Task: estimate the r²SCAN-D4//ωB97X-D3(BJ) result for the gas-phase ion-pair formation e⁻ + InCl(OtBu) → In(OtBu)⁺ + Cl⁻ + e⁻ (remark: not checked against measurements).
Answer: reaction threshold energy from thermochemistry at 0 K 6.76 eV

Q: What does B2GP-PLYP-D3(BJ)//ωB97X-D3(BJ) give for the gas-phase dissociative ionization e⁻ + Ni(MeCp)F → Ni(MeCp) + F⁺ + 2 e⁻ (remark: not checked against measurements)?
A: The reaction threshold energy from thermochemistry at 0 K is 22.06 eV.